{"formula": "Cs3MnO3", "sg": "P-1", "case": "(010) surface, ending in Cs over Cs and 2 O", "xc": "r2SCAN+U", "remark": "The ionisation energy lies outside the usual range, so it may be wrong", "surface energy [J/m2]": 0.22}